Relaxed structures from a DFT study of these cases:
- (tert-butylimido)tris(dimethylamido)tantalum adsorbed on a full inhibitor layer of butanethiol (bound by BuSH → C4H9S* + ½ H2; 5.7 per nm²) on bare Ru(0001)
- the reaction Ta(NtBu)(NMe2)3 → C10H26N4Ta* + H* (by C-H scission; Ta(NtBu)(NMe2)3 = (tert-butylimido)tris(dimethylamido)tantalum) at a full inhibitor layer of butanethiol (bound by BuSH → C4H9S* + ½ H2; 5.7 per nm²) on bare Ru(0001)
- the reaction Ta(NtBu)(NMe2)3 → Ta(NtBu)(NMe2)2* + NMe2* (Ta(NtBu)(NMe2)3 = (tert-butylimido)tris(dimethylamido)tantalum) at a full inhibitor layer of butanethiol (bound by BuSH → C4H9S* + ½ H2; 5.7 per nm²) on bare Ru(0001)
- the reaction [C4H9S]* + Ta(NtBu)(NMe2)3 → NMe2* + [C4H9S]Ta(NtBu)(NMe2)2 (Ta(NtBu)(NMe2)3 = (tert-butylimido)tris(dimethylamido)tantalum) at a full inhibitor layer of butanethiol (bound by BuSH → C4H9S* + ½ H2; 5.7 per nm²) on bare Ru(0001)
- (tert-butylimido)tris(dimethylamido)tantalum adsorbed on a full inhibitor layer of butanethiol (bound by BuSH → C4H9S* + ½ H2; 5.7 per nm²), less one molecule per cell, on bare Ru(0001)
- the reaction Ta(NtBu)(NMe2)3 → C10H26N4Ta* + H* (by C-H scission; Ta(NtBu)(NMe2)3 = (tert-butylimido)tris(dimethylamido)tantalum) at a full inhibitor layer of butanethiol (bound by BuSH → C4H9S* + ½ H2; 5.7 per nm²), less one molecule per cell, on bare Ru(0001)
- the reaction [C4H9S]* + Ta(NtBu)(NMe2)3 → NMe2* + [C4H9S]Ta(NtBu)(NMe2)2 (Ta(NtBu)(NMe2)3 = (tert-butylimido)tris(dimethylamido)tantalum) at a full inhibitor layer of butanethiol (bound by BuSH → C4H9S* + ½ H2; 5.7 per nm²), less one molecule per cell, on bare Ru(0001)
- the reaction Ta(NtBu)(NMe2)3 → Ta(NtBu)(NMe2)2* + NMe2* (Ta(NtBu)(NMe2)3 = (tert-butylimido)tris(dimethylamido)tantalum) at a full inhibitor layer of butanethiol (bound by BuSH → C4H9S* + ½ H2; 5.7 per nm²), less one molecule per cell, on bare Ru(0001)

They can include metastable forms and reference structures, such as a clean host or a free molecule. Learned potentials proposed many of the starting structures, and made any amorphous part.

A slab (C42H99N4Ru100S8Ta), relaxed in r2SCAN+rVV10 with the first 50 atoms held:
254
Lattice="13.485 0 0 -6.7425 11.6784 0 0 0 32.5" pbc="T T F"
Ru 0 1.557 6
Ru 2.697 1.557 6
Ru 5.394 1.557 6
Ru 8.091 1.557 6
Ru 10.788 1.557 6
Ru -1.349 3.893 6
Ru 1.348 3.893 6
Ru 4.045 3.893 6
Ru 6.742 3.893 6
Ru 9.439 3.893 6
Ru -2.697 6.229 6
Ru 0 6.229 6
Ru 2.697 6.229 6
Ru 5.394 6.229 6
Ru 8.091 6.229 6
Ru -4.046 8.564 6
Ru -1.349 8.564 6
Ru 1.348 8.564 6
Ru 4.045 8.564 6
Ru 6.742 8.564 6
Ru -5.394 10.9 6
Ru -2.697 10.9 6
Ru 0 10.9 6
Ru 2.697 10.9 6
Ru 5.394 10.9 6
Ru 1.348 0.779 8.126
Ru 4.045 0.779 8.126
Ru 6.742 0.779 8.126
Ru 9.439 0.779 8.126
Ru 12.136 0.779 8.126
Ru 0 3.114 8.126
Ru 2.697 3.114 8.126
Ru 5.394 3.114 8.126
Ru 8.091 3.114 8.126
Ru 10.788 3.114 8.126
Ru -1.349 5.45 8.126
Ru 1.348 5.45 8.126
Ru 4.045 5.45 8.126
Ru 6.742 5.45 8.126
Ru 9.439 5.45 8.126
Ru -2.697 7.786 8.126
Ru 0 7.786 8.126
Ru 2.697 7.786 8.126
Ru 5.394 7.786 8.126
Ru 8.091 7.786 8.126
Ru -4.046 10.121 8.126
Ru -1.349 10.121 8.126
Ru 1.348 10.121 8.126
Ru 4.045 10.121 8.126
Ru 6.742 10.121 8.126
Ru 5.391 1.558 10.238
Ru 10.789 1.556 10.229
Ru -1.355 3.892 10.246
Ru -2.699 6.242 10.227
Ru -0.003 6.23 10.233
Ru 5.4 6.237 10.245
Ru 8.094 6.229 10.246
Ru -4.042 8.574 10.231
Ru 4.051 8.558 10.231
Ru -2.7 10.906 10.24
Ru -0.002 10.906 10.25
Ru 0.013 1.552 10.25
Ru 2.687 1.562 10.261
Ru 8.094 1.554 10.256
Ru 1.357 3.887 10.255
Ru 4.042 3.887 10.257
Ru 6.735 3.894 10.25
Ru 9.443 3.895 10.252
Ru 2.697 6.235 10.263
Ru -1.347 8.56 10.258
Ru 1.348 8.551 10.256
Ru 6.743 8.567 10.251
Ru -5.387 10.912 10.253
Ru 2.706 10.904 10.263
Ru 5.394 10.9 10.257
Ru 1.352 0.776 12.309
Ru 4.028 0.758 12.321
Ru 6.786 0.754 12.324
Ru 9.429 0.753 12.337
Ru 12.197 0.753 12.333
Ru 0.008 3.138 12.33
Ru 5.409 3.1 12.323
Ru 10.798 3.112 12.312
Ru 8.086 3.163 12.314
Ru -1.346 5.448 12.293
Ru 4.045 5.423 12.323
Ru 9.425 5.424 12.321
Ru 1.333 5.486 12.302
Ru 6.743 5.464 12.276
Ru -2.699 7.763 12.316
Ru 0.001 7.815 12.346
Ru 2.694 7.771 12.327
Ru 5.424 7.768 12.329
Ru 8.055 7.779 12.317
Ru -1.312 10.104 12.317
Ru 1.346 10.136 12.274
Ru 4.062 10.124 12.323
Ru -4.052 10.164 12.33
Ru 6.761 10.168 12.288
Ru 2.69 3.134 12.363
S 5.387 1.475 14.025
S 10.832 1.517 13.993
S 4.065 8.521 14.016
S -4.083 8.583 13.991
S -0.186 4.651 14.114
S 3.599 4.257 14.292
S 8.613 4.389 14.283
S -0.557 9.015 14.295
H 1.407 10.512 14.576
H 7.144 6.269 14.832
H 6.351 4.706 15.134
C 7.284 5.264 15.25
C 0.917 9.726 15.177
H -2.094 3.927 15.326
H 1.941 5.769 15.309
H 1.613 8.893 15.28
H -4.433 11.055 15.473
C -1.189 4.448 15.645
C 4.726 1.314 15.741
H 3.683 1.631 15.651
C 2.737 5.119 15.68
H -2.25 6.309 15.734
H 7.575 10.143 15.662
C 11.107 1.284 15.791
C 4.185 8.254 15.847
C -4.123 8.963 15.79
H 11.356 0.23 15.893
H 4.744 0.241 15.955
H 11.996 1.869 16.032
H 4.951 7.487 15.966
H 3.523 5.732 16.126
H -3.072 9.042 16.088
H 5.397 9.989 16.098
C -4.889 10.243 16.052
H 1.477 3.47 16.231
H 3.222 7.846 16.155
H 9.03 1.11 16.284
H -0.601 3.801 16.302
C -1.539 5.742 16.347
H -4.575 8.097 16.282
H 9.664 2.733 16.437
H 3.688 10.231 16.447
H -0.211 11.091 16.391
H 5.329 3.202 16.522
H -0.652 6.376 16.459
C 0.521 10.29 16.531
C 9.905 1.68 16.62
C 4.524 9.534 16.578
H 6.549 1.951 16.709
C 2.237 4.109 16.695
C 7.716 5.342 16.706
C 5.471 2.143 16.768
H 8.719 5.781 16.759
H 3.063 3.446 16.974
H -0.836 8.692 16.992
H 1.404 10.763 16.985
H 7.796 4.33 17.119
H 6.705 7.178 17.107
H 1.546 1.052 17.243
H 0.043 0.161 17.461
H 5.748 5.754 17.473
C 6.759 6.176 17.546
C -0.031 9.241 17.489
C -4.92 10.601 17.534
H 10.476 4.769 17.573
C -2.133 5.412 17.716
H 0.872 5.447 17.692
H 0.753 8.503 17.703
C 1.083 0.228 17.793
H -3.89 10.68 17.904
C 1.691 4.77 17.958
H -3.174 7.301 17.969
C 10.149 1.449 18.108
H 3.867 1.729 18.15
C 4.798 9.341 18.071
H -5.388 9.787 18.102
C 4.955 1.859 18.182
H 5.665 8.687 18.199
H 10.351 0.386 18.286
H -1.411 4.811 18.283
H 11.055 1.989 18.412
H 2.474 5.402 18.396
H 5.361 0.903 18.526
C -2.512 6.637 18.531
H 3.34 7.778 18.503
H 5.085 10.309 18.495
H 0.426 3.122 18.585
H -1.421 10.485 18.574
H 8.063 1.352 18.688
H 2.73 9.419 18.721
H 8.774 2.964 18.813
H -1.628 7.215 18.808
C 3.611 8.782 18.844
C -0.55 9.856 18.778
H 1.083 0.489 18.854
H 4.849 3.907 18.885
C 8.972 1.899 18.96
C 1.217 3.759 18.993
C 7.173 6.287 19.008
H 8.134 6.797 19.1
C 5.303 2.956 19.179
H 6.383 3.106 19.232
H 2.036 3.104 19.301
H 0.205 10.486 19.259
H 7.274 5.299 19.464
H -3.025 6.355 19.452
H -0.859 9.103 19.505
H 6.438 6.847 19.592
H 0.61 6.937 19.811
H 0.825 4.251 19.886
H 3.827 8.72 19.912
H 9.154 1.733 20.022
H -3.712 8.932 19.964
H 4.951 2.71 20.183
H -3.04 11.289 20.16
H 1.285 8.333 20.673
C 0.834 7.351 20.806
H 1.988 10.844 20.757
H -1.244 5.667 20.891
C -3.684 8.876 21.062
H 6.916 0.88 21.193
H 1.578 6.686 21.272
H -3.448 7.838 21.323
C -2.999 11.163 21.252
H -4.696 9.092 21.436
H 4.508 0.152 21.646
N -0.363 7.45 21.614
N -2.705 9.793 21.614
H -3.975 11.477 21.651
H 9.854 0.009 21.838
C -0.962 6.148 21.838
C 2.318 10.937 21.793
H 2.73 9.976 22.11
C 7.28 0.976 22.219
H 8.023 1.777 22.25
H -0.269 5.473 22.362
H -1.865 6.225 22.453
Ta -1.115 9.045 22.564
N 0.137 10.304 22.636
C 1.14 11.326 22.695
H 6.441 1.257 22.859
H -3.411 7.705 23.714
C 1.633 11.476 24.14
H 9.138 0.577 24.213
N -1.607 8.536 24.428
H 2.064 10.536 24.489
C -2.873 7.866 24.654
H 7.544 0.061 24.796
H -2.732 6.885 25.129
H -3.531 8.461 25.303
H 0.022 9.328 25.469
C -0.916 8.813 25.668
H -0.694 7.885 26.214
H -1.525 9.445 26.332

A slab (C32H72Ru100S8), relaxed in r2SCAN+rVV10 with the first 50 atoms held:
212
Lattice="13.485 0 0 -6.7425 11.6784 0 0 0 27.5" pbc="T T F"
Ru 0 1.557 6
Ru 2.697 1.557 6
Ru 5.394 1.557 6
Ru 8.091 1.557 6
Ru 10.788 1.557 6
Ru -1.349 3.893 6
Ru 1.348 3.893 6
Ru 4.045 3.893 6
Ru 6.742 3.893 6
Ru 9.439 3.893 6
Ru -2.697 6.229 6
Ru 0 6.229 6
Ru 2.697 6.229 6
Ru 5.394 6.229 6
Ru 8.091 6.229 6
Ru -4.046 8.564 6
Ru -1.349 8.564 6
Ru 1.348 8.564 6
Ru 4.045 8.564 6
Ru 6.742 8.564 6
Ru -5.394 10.9 6
Ru -2.697 10.9 6
Ru 0 10.9 6
Ru 2.697 10.9 6
Ru 5.394 10.9 6
Ru 1.348 0.779 8.126
Ru 4.045 0.779 8.126
Ru 6.742 0.779 8.126
Ru 9.439 0.779 8.126
Ru 12.136 0.779 8.126
Ru 0 3.114 8.126
Ru 2.697 3.114 8.126
Ru 5.394 3.114 8.126
Ru 8.091 3.114 8.126
Ru 10.788 3.114 8.126
Ru -1.349 5.45 8.126
Ru 1.348 5.45 8.126
Ru 4.045 5.45 8.126
Ru 6.742 5.45 8.126
Ru 9.439 5.45 8.126
Ru -2.697 7.786 8.126
Ru 0 7.786 8.126
Ru 2.697 7.786 8.126
Ru 5.394 7.786 8.126
Ru 8.091 7.786 8.126
Ru -4.046 10.121 8.126
Ru -1.349 10.121 8.126
Ru 1.348 10.121 8.126
Ru 4.045 10.121 8.126
Ru 6.742 10.121 8.126
Ru 5.391 1.56 10.245
Ru 8.098 1.551 10.226
Ru 10.793 1.555 10.231
Ru 9.452 3.888 10.25
Ru -2.697 6.236 10.242
Ru -0.003 6.224 10.237
Ru 5.395 6.239 10.239
Ru 8.086 6.238 10.245
Ru -4.046 8.57 10.235
Ru 4.053 8.567 10.232
Ru 6.745 8.564 10.248
Ru 0.009 10.905 10.244
Ru 2.706 10.906 10.243
Ru 0.012 1.548 10.261
Ru 2.68 1.558 10.25
Ru -1.351 3.887 10.258
Ru 1.359 3.887 10.26
Ru 4.045 3.888 10.258
Ru 6.731 3.897 10.252
Ru 2.692 6.228 10.263
Ru -1.349 8.553 10.254
Ru 1.353 8.558 10.251
Ru -5.386 10.911 10.263
Ru -2.701 10.903 10.252
Ru 5.4 10.905 10.262
Ru 1.351 0.777 12.312
Ru 4.036 0.768 12.31
Ru 6.793 0.765 12.3
Ru 9.447 0.778 12.304
Ru 0.005 3.124 12.331
Ru 5.403 3.091 12.338
Ru 10.788 3.112 12.325
Ru 8.09 3.157 12.286
Ru -1.325 5.444 12.303
Ru 4.042 5.433 12.313
Ru 9.469 5.424 12.306
Ru 1.329 5.488 12.316
Ru 6.755 5.456 12.318
Ru -2.678 7.761 12.321
Ru 0.006 7.828 12.321
Ru 2.698 7.765 12.322
Ru 5.428 7.773 12.324
Ru 8.08 7.805 12.319
Ru -1.348 10.112 12.292
Ru 1.344 10.117 12.317
Ru 4.054 10.127 12.32
Ru -4.048 10.164 12.345
Ru 6.76 10.158 12.29
Ru 12.182 0.747 12.355
Ru 2.696 3.125 12.354
S 4.067 8.546 14.001
S -4.047 8.562 14.017
S 5.429 1.358 14.053
S 10.773 1.469 14.07
S -0.136 4.627 14.141
S 8.044 4.665 14.082
S 0.074 9.351 14.139
S 3.68 4.183 14.24
H 1.451 7.814 15.312
H -2.073 3.997 15.394
H 9.02 0.677 15.501
H -1.786 5.742 15.476
H -2.247 11.427 15.524
C 10.106 0.69 15.623
C -1.313 4.762 15.578
H 2.481 5.816 15.61
C 0.539 8.336 15.615
H 3.726 11.338 15.578
C 4.766 0.795 15.685
H 8.099 2.93 15.723
H 6.537 3.773 15.664
C 7.62 3.913 15.709
H -0.253 7.593 15.734
H 5.916 9.903 15.676
H 3.845 1.373 15.817
H 1.915 4.157 15.846
C 2.803 4.782 15.756
H 6.386 8.22 15.789
C -4.362 8.473 15.832
C 4.284 8.527 15.828
H 8.57 7.542 15.977
H -5.025 9.316 16.038
H 4.07 7.501 16.137
C 5.689 8.962 16.192
H 3.52 9.192 16.24
H -2.468 7.667 16.436
H -2.545 9.421 16.491
H 6.605 0.334 16.682
C -3.119 8.51 16.696
H 1.453 9.966 16.681
C 5.724 0.966 16.844
H 10.187 2.445 16.847
H 9.124 4.965 16.827
H 7.546 5.741 16.827
C 10.535 1.406 16.884
H 11.63 1.444 16.94
H 6.082 1.998 16.89
H 4.163 3.596 16.912
C -0.623 4.595 16.915
C 8.046 4.767 16.885
H 4.571 5.299 16.882
C 0.743 9.153 16.876
H -0.161 3.602 16.973
C 3.726 4.602 16.953
H 0.192 5.323 17.002
H -0.199 9.628 17.173
H 2.203 7.807 17.67
C 5.891 9.129 17.697
H 6.916 9.47 17.874
H 8.873 0.699 18.045
H 11.108 4.023 18.021
H -2.099 5.748 17.968
C 1.264 8.262 18.001
C 9.967 0.719 18.122
C -1.592 4.782 18.079
H 6.239 7.03 18.103
H 0.565 7.431 18.148
H 5.239 9.929 18.066
H -2.108 11.274 18.094
H 3.545 11.35 18.122
C 5.053 0.606 18.167
H 8.145 3.081 18.211
C 7.709 4.087 18.21
C -3.499 8.442 18.175
H 4.195 1.272 18.324
H 6.624 3.945 18.271
H 2.162 4.086 18.331
C 3.014 4.774 18.293
H -4.083 7.53 18.348
H 2.59 5.781 18.361
H 4.59 7.548 18.444
H -4.168 9.278 18.409
C 5.638 7.856 18.494
H -1.616 7.646 18.915
H -1.737 9.399 19.006
C -2.302 8.471 19.117
H 6.868 0.043 19.207
H 2.178 9.823 19.2
C 1.484 8.987 19.32
C 6.002 0.694 19.354
C 10.382 1.383 19.428
H 4.339 3.505 19.448
C -0.907 4.71 19.436
C 8.197 4.86 19.427
H 9.28 5.008 19.389
H 11.47 1.4 19.531
H 6.374 1.713 19.482
H 10.03 2.416 19.476
C 3.934 4.52 19.48
H 4.779 5.213 19.48
H -0.138 5.482 19.531
H 7.732 5.847 19.482
H 5.892 7.987 19.548
H -0.417 3.742 19.574
H 0.547 9.389 19.713
H 1.899 8.315 20.075
H -2.613 8.396 20.161
H 5.516 0.396 20.285
H 9.972 0.854 20.292
H -1.618 4.843 20.254
H 7.965 4.331 20.354
H 3.406 4.638 20.429

A slab (C42H99N4Ru100S8Ta), relaxed in r2SCAN+rVV10 with the first 50 atoms held:
254
Lattice="13.485 0 0 -6.7425 11.6784 0 0 0 32.5" pbc="T T F"
Ru 0 1.557 6
Ru 2.697 1.557 6
Ru 5.394 1.557 6
Ru 8.091 1.557 6
Ru 10.788 1.557 6
Ru -1.349 3.893 6
Ru 1.348 3.893 6
Ru 4.045 3.893 6
Ru 6.742 3.893 6
Ru 9.439 3.893 6
Ru -2.697 6.229 6
Ru 0 6.229 6
Ru 2.697 6.229 6
Ru 5.394 6.229 6
Ru 8.091 6.229 6
Ru -4.046 8.564 6
Ru -1.349 8.564 6
Ru 1.348 8.564 6
Ru 4.045 8.564 6
Ru 6.742 8.564 6
Ru -5.394 10.9 6
Ru -2.697 10.9 6
Ru 0 10.9 6
Ru 2.697 10.9 6
Ru 5.394 10.9 6
Ru 1.348 0.779 8.126
Ru 4.045 0.779 8.126
Ru 6.742 0.779 8.126
Ru 9.439 0.779 8.126
Ru 12.136 0.779 8.126
Ru 0 3.114 8.126
Ru 2.697 3.114 8.126
Ru 5.394 3.114 8.126
Ru 8.091 3.114 8.126
Ru 10.788 3.114 8.126
Ru -1.349 5.45 8.126
Ru 1.348 5.45 8.126
Ru 4.045 5.45 8.126
Ru 6.742 5.45 8.126
Ru 9.439 5.45 8.126
Ru -2.697 7.786 8.126
Ru 0 7.786 8.126
Ru 2.697 7.786 8.126
Ru 5.394 7.786 8.126
Ru 8.091 7.786 8.126
Ru -4.046 10.121 8.126
Ru -1.349 10.121 8.126
Ru 1.348 10.121 8.126
Ru 4.045 10.121 8.126
Ru 6.742 10.121 8.126
Ru 8.088 1.549 10.217
Ru 5.391 1.552 10.246
Ru 10.794 1.556 10.233
Ru 6.73 3.899 10.247
Ru 9.445 3.888 10.244
Ru -2.696 6.227 10.229
Ru -0.005 6.223 10.236
Ru 5.397 6.239 10.223
Ru 8.084 6.234 10.246
Ru -1.339 8.548 10.239
Ru -4.041 8.568 10.231
Ru 4.052 8.567 10.227
Ru -2.699 10.907 10.244
Ru 0.013 10.906 10.24
Ru 2.698 10.896 10.224
Ru 0.015 1.55 10.288
Ru 2.666 1.557 10.275
Ru -1.351 3.888 10.26
Ru 1.357 3.881 10.259
Ru 4.04 3.886 10.259
Ru 2.692 6.235 10.264
Ru 1.353 8.558 10.256
Ru 6.745 8.569 10.259
Ru -5.389 10.934 10.274
Ru 5.404 10.91 10.26
Ru 4.047 0.766 12.308
Ru 6.761 0.776 12.31
Ru 9.418 0.769 12.262
Ru 5.398 3.094 12.314
Ru 10.767 3.117 12.317
Ru 8.074 3.151 12.282
Ru -1.35 5.445 12.312
Ru 4.055 5.424 12.298
Ru 9.461 5.433 12.295
Ru 1.351 5.473 12.296
Ru 6.755 5.457 12.311
Ru -2.673 7.759 12.281
Ru 0.021 7.81 12.326
Ru 2.701 7.77 12.324
Ru 5.42 7.773 12.305
Ru 8.079 7.789 12.309
Ru -4.02 10.121 12.29
Ru -1.338 10.116 12.284
Ru 1.331 10.119 12.316
Ru 4.053 10.127 12.302
Ru 6.746 10.142 12.296
Ru 12.097 0.75 12.37
Ru 0 3.186 12.371
Ru 2.7 3.154 12.358
Ru 1.405 0.69 12.551
H 0.05 1.613 13.313
S -3.956 8.557 13.975
S 4.13 8.589 14.004
S 5.401 1.329 14.098
S 10.568 1.518 14.066
S 7.997 4.635 14.086
S 0.133 9.267 14.146
S -0.275 4.673 14.19
S 3.679 4.292 14.287
H -5.756 10.578 14.706
C -5.189 11.523 14.706
H -4.137 11.24 14.766
H 1.431 2.542 15.109
H 12.756 1.24 15.179
H 2.968 6.369 15.247
H 6.75 8.59 15.181
H 8.641 0.857 15.314
H 1.767 5.114 15.505
H 1.959 8.52 15.475
C 9.696 0.893 15.597
H 6.227 4.185 15.608
H -2.235 4.525 15.582
C 2.834 5.331 15.557
H -2.063 6.977 15.65
H 6.085 7.043 15.639
H -1.084 11.218 15.643
C 5.125 0.487 15.727
H -1.241 3.066 15.668
C 7.312 4.085 15.706
C -1.216 4.151 15.708
H -3.743 6.504 15.717
C -3.43 8.615 15.723
C 0.912 8.691 15.731
H 3.311 11.542 15.701
H 4.055 0.283 15.787
H 7.551 3.023 15.77
C 4.692 8.66 15.759
H -2.606 9.333 15.752
C 6.093 8.106 15.91
C 1.149 0.598 15.998
C -0.36 0.699 16.043
C 1.736 2.005 16.009
H 2.827 1.985 16.021
H 0.453 7.723 15.954
H 5.934 11.38 16.022
C -3.02 7.213 16.132
H 4.63 9.709 16.06
H 3.959 8.09 16.33
H -4.264 9.019 16.304
H 1.124 10.659 16.572
H 9.545 2.726 16.704
H 6.671 1.464 16.842
C 9.944 1.716 16.84
H 5.145 2.325 16.836
H 7.659 5.923 16.765
C 5.588 1.323 16.901
H 1.384 2.542 16.892
H 8.969 4.771 16.885
C 7.877 4.858 16.877
C 3.391 5.081 16.949
H 4.478 5.228 16.946
C 0.74 9.679 16.87
H -0.657 1.208 16.96
H 11.015 1.83 17.002
H 0.506 4.42 16.958
C -0.563 4.643 16.986
H -0.648 5.732 17.052
H -0.326 9.808 17.068
H 3.218 4.041 17.238
C 6.623 8.325 17.322
N -5.229 11.636 17.284
H 7.651 7.95 17.377
H 6.688 9.402 17.502
C -2.937 7.051 17.64
H 2.986 7.055 17.621
H -0.913 7.78 17.794
H 8.247 0.984 17.941
H -2.734 6.004 17.877
H 1.661 5.965 17.869
C 2.75 6.041 17.947
H 2.52 9.292 18.021
H 9.689 0.029 18.13
C 9.33 1.061 18.071
H -3.917 7.271 18.073
C 1.434 9.202 18.149
H 5.277 11.316 18.103
C 5.215 0.692 18.24
H 7.506 3.256 18.242
H -2.248 3.951 18.151
C -1.157 3.984 18.231
C 7.324 4.333 18.196
H 6.234 4.441 18.204
H 5.752 6.573 18.227
H -2.147 8.997 18.167
H 4.126 0.578 18.27
H -0.829 2.937 18.26
C -1.882 7.942 18.27
H 1.236 8.136 18.28
H -1.12 11.357 18.301
H 2.867 2.386 18.411
C 5.778 7.652 18.387
H 4.746 8.002 18.364
H 4.666 9.97 19.087
C 5.2 10.93 19.116
Ta -5.156 11.224 19.052
H 5.378 2.554 19.337
H -1.758 7.742 19.335
H 1.132 11.004 19.345
C 5.691 1.513 19.431
C 9.641 1.793 19.369
C 2.489 2.489 19.423
H 9.206 2.791 19.377
H 1.621 3.162 19.399
H 9.014 4.93 19.421
C 7.924 5.012 19.417
C 3.161 5.876 19.405
H 7.684 6.075 19.433
H 6.152 7.836 19.395
C 0.992 9.926 19.414
H 6.781 1.506 19.51
H 10.718 1.91 19.507
C -0.766 4.679 19.529
H 4.235 5.709 19.51
H 0.317 4.804 19.604
H -1.209 5.673 19.59
H -0.067 9.745 19.608
N 6.506 10.781 19.717
H 4.586 11.616 19.707
H 8.1 8.235 19.75
H 2.651 5.037 19.875
N 2.15 1.199 19.971
H 3.262 2.968 20.036
H 2.911 6.772 19.981
N -4.04 9.816 20.042
H 9.248 1.253 20.236
H -3.751 7.711 20.171
H 7.55 4.569 20.344
H 1.553 9.571 20.282
H 5.295 1.132 20.374
H -1.098 4.11 20.401
C -4.51 8.482 20.35
H -2.033 9.44 20.629
H -2.52 11.14 20.624
C -2.865 10.129 20.828
C 6.351 10.365 21.106
H 5.784 9.426 21.164
C 1.965 1.278 21.411
H -4.798 8.398 21.412
H 7.316 10.196 21.584
H 1.149 1.964 21.677
H 5.801 11.118 21.687
H 1.74 0.3 21.839
H 2.881 1.644 21.893
H -3.083 10.056 21.907
